formula, theory, result
SnO2(101) with a Nb2O5(100) overlayer, r2SCAN+rVV10, work of separation 3.23 J/m²; shortest distance across 2.06 Å; interface dipole -0.01 eV
Fd-3m TiW(111) [bcc (111)] on Cmcm ZrTe5(010), r2SCAN+rVV10, work of separation 2.45 J/m²; shortest distance across 2.69 Å; contact potential -1.05 eV